TiAu3Zn3 (R-3) | LDA | density of states within about 0.4 eV of the Fermi energy: 0.603 states/eV per atom | largest on-site spin moment: 0.000 Bohr magnetons
TaIrSi (Pnma), V substituting for Ta, 1 in 8 | r²SCAN+SOC | density of states within about 0.4 eV of the Fermi energy: 0.333 states/eV per atom
Sc2Ag (C2/m) | PBEsol | density of states within about 0.4 eV of the Fermi energy: 1.482 states/eV per atom
Y$_{6}$Co$_{2}$Zn (Immm, #71), tantalum replacing yttrium (13-fold site), sublattice concentration 1/24 | r²SCAN+SOC | density of states within about 0.4 eV of the Fermi energy: 0.940 states/eV per atom
Zr$_{4}$Ru$_{7}$Si$_{6}$ (Im$\bar{3}$m, #229), hafnium replacing zirconium, sublattice concentration 1/8 | HSE06 | density of states within about 0.4 eV of the Fermi energy: 0.308 states/eV per atom
ordered BaAg$_{2}$Sb$_{0.5}$As$_{1.5}$ (P$\bar{4}$m2, #115), neutral arsenic-site vacancy (4-fold site), 30-atom simulation cell | r²SCAN (remark: doubtful: the average over energy may be far from the value at the Fermi level itself, and can even change the other way) | density of states within about 0.4 eV of the Fermi energy: 0.278 states/eV per atom
NpAl$_{2}$ (Fd$\bar{3}$m, #227), neutral nitrogen interstitial, 24-atom simulation cell | LDA | density of states within about 0.4 eV of the Fermi energy: 1.613 states/eV per atom | spin polarization near E$_{F}$: 22.42 % | total magnetic moment per cell: 13.98 Bohr magnetons | largest on-site spin moment: 1.625 Bohr magnetons
BaSbAs (P3m1), Al substituting for As, 1 in 9 | MVS (remark: doubtful: the cells may differ in a second way, such as a distortion that only some of them made, so their differences needn't come from the stated change) | density of states within about 0.4 eV of the Fermi energy: 0.400 states/eV per atom
Sc$_{2}$IrCo (Fm$\bar{3}$m, #225), neutral scandium-site vacancy, 32-atom simulation cell | HISS | density of states within about 0.4 eV of the Fermi energy: 0.379 states/eV per atom | spin polarization near E$_{F}$: -37.28 % | largest on-site spin moment: 1.675 Bohr magnetons
SrAuZn$_{11}$ (P$\bar{1}$, #2) | r²SCAN+SOC | density of states within about 0.4 eV of the Fermi energy: 0.301 states/eV per atom
Pt$_{2}$CuGa (I4/mmm, #139) | rMS-RPBEl | density of states within about 0.4 eV of the Fermi energy: 0.265 states/eV per atom
V2WSi6 (C222) | rev-vdW-DF2 | density of states within about 0.4 eV of the Fermi energy: 0.407 states/eV per atom